First-principles data

r²SCAN+U gives α-nickel molybdate a Λ_50 (r2SCAN+U phonon BTE, 300 K) of 43.6 nm and a four-phonon contribution to the total scattering rate of heat-carrying phonons at 300 K (BTE, r2SCAN+U) of 8.0 %.
r²SCAN+U gives MoSi2O6 [C2/c] a Λ_50 (r2SCAN+U phonon BTE, 300 K) of 9.6 nm, a four-phonon contribution to the total scattering rate of heat-carrying phonons at 300 K (BTE, r2SCAN+U) of 15.0 % and a fraction of bulk lattice thermal conductivity retained at a grain size of 50 nm (300 K, r2SCAN+U) of 73.4 %.
r²SCAN+U gives Ba3Fe2O5 [Immm] a Λ_50 (r2SCAN+U phonon BTE, 300 K) of 21.0 nm and a four-phonon contribution to the total scattering rate of heat-carrying phonons at 300 K (BTE, r2SCAN+U) of 6.6 %.
r²SCAN+U gives Fe(SO4)F (iron fluorosulfate) [C2/c] a Λ_50 (r2SCAN+U phonon BTE, 300 K) of 17.1 nm and a four-phonon contribution to the total scattering rate of heat-carrying phonons at 300 K (BTE, r2SCAN+U) of 26.0 %.
r²SCAN+U predicts that Gd3Cu4P4O2 [I4/mmm] has a Λ_50 (r2SCAN+U phonon BTE, 300 K) of 19.0 nm and a four-phonon contribution to the total scattering rate of heat-carrying phonons at 300 K (BTE, r2SCAN+U) of 17.6 %.
r²SCAN+U predicts that zinc nickel oxide (ZnNi9O10) [P-1] has a Λ_50 (r2SCAN+U phonon BTE, 300 K) of 89.2 nm and a four-phonon contribution to the total scattering rate of heat-carrying phonons at 300 K (BTE, r2SCAN+U) of 5.9 %.
r²SCAN+U gives Cu2NiTeO6 [I212121] a Λ_50 (r2SCAN+U phonon BTE, 300 K) of 11.3 nm, a four-phonon contribution to the total scattering rate of heat-carrying phonons at 300 K (BTE, r2SCAN+U) of 20.7 % and a gain in phonon thermal conductivity at 300 K with a single isotope per element (r2SCAN with a Hubbard U) of 0.1 %.
r²SCAN+U gives Fe2O(PO4) [C2/c] a Λ_50 (r2SCAN+U phonon BTE, 300 K) of 9.7 nm and a four-phonon contribution to the total scattering rate of heat-carrying phonons at 300 K (BTE, r2SCAN+U) of 15.3 %.